formula  functional  remark  ledge-diffusion hop rate per path along the step bottom at 25 °C [s⁻¹]  ledge-diffusion hop rate per path along the step bottom at 100 °C [s⁻¹]  ledge-diffusion hop rate per path along the step bottom at 250 °C [s⁻¹]  ledge-diffusion hop rate per path along the step bottom at 400 °C [s⁻¹]
a single Zn adatom at a B step (with a triangular microfacet) of Hf(0001)  transition-state theory on RPBE with PBEsol's prefactor  the same calculation in r2SCAN+rVV10 missed its lab check on barriers; the program warned about an electronic state  260000  6.2e+06  2.3e+08  1.7e+09
a single Rh adatom at an A step (with a square microfacet) of Pd(111)  transition-state theory on r2SCAN+rVV10 with PBEsol's prefactor  this method missed its lab check on barriers; the adatom is metastable, as it's lower once it enters or rearranges the surface; the slab's magnetism may be an artefact  670  62000  1.1e+07  1.9e+08
single palladium adatom at an A-type step, with its square microfacet, on Ti(0001)  transition-state theory on r2SCAN+rVV10 with PBEsol's prefactor  this method missed its lab check on barriers  1.9e+07  2e+08  2.9e+09  1.3e+10
a single Nb adatom at an A step (with a square microfacet) of Cu(111)  transition-state theory on RPBE with r2SCAN+rVV10's prefactor  the same calculation in r2SCAN+rVV10 missed its lab check on barriers; the adatom is metastable, as it's lower once it enters or rearranges the surface  6.2e+07  5.2e+08  6e+09  2.3e+10
single Mg adatom at a close-packed step of Au(100)  transition-state theory on r2SCAN+rVV10  this method missed its lab check on barriers  240000  7.2e+06  3.5e+08  3e+09
a single Mo adatom at a close-packed step of V(110)  transition-state theory on r2SCAN+rVV10 with PBEsol's prefactor  this method missed its lab check on barriers; the adatom is metastable, as it's lower once it enters or rearranges the surface; the program warned about an electronic state  1.4e+08  9.6e+08  8.7e+09  3e+10
one adsorbed manganese atom at a step with a triangular microfacet (B type) on the (111) surface of platinum  transition-state theory on r2SCAN+rVV10 with PBEsol's prefactor  this method missed its lab check on barriers; the slab's magnetism may be an artefact  1.3e+07  1.5e+08  2.3e+09  1.1e+10
one adsorbed molybdenum atom at a step with a triangular microfacet (B type) on the (111) surface of silver  transition-state theory on PBEsol with r2SCAN+rVV10's prefactor  the same calculation in r2SCAN+rVV10 missed its lab check on barriers; the adatom is metastable, as it's lower once it enters or rearranges the surface  6.2e+06  7.6e+07  1.3e+09  6.4e+09
single Sn adatom at a close-packed step of Rh(100)  transition-state theory on r2SCAN+rVV10 with PBEsol's prefactor  this method missed its lab check on barriers; the program warned about an electronic state; the slab's magnetism may be an artefact  2500  170000  2e+07  2.8e+08
single niobium adatom at an A-type step, with its square microfacet, on Al(111)  transition-state theory on r2SCAN+rVV10  this method missed its lab check on barriers; the adatom is metastable, as it's lower once it enters or rearranges the surface; functionals disagree on its spin  49000  1.8e+06  1.1e+08  1.1e+09
single Mg adatom at a close-packed step of Ir(100)  transition-state theory on PBEsol with r2SCAN+rVV10's prefactor  the same calculation in r2SCAN+rVV10 missed its lab check on barriers  530000  1.3e+07  5.4e+08  4.2e+09
single magnesium adatom at an A-type step, with its square microfacet, on Co(0001)  transition-state theory on r2SCAN+rVV10 with RPBE's prefactor  this method missed its lab check on barriers; only a scale, as the barrier is under 3 kT  4.5e+11  6.7e+11  1e+12  1.3e+12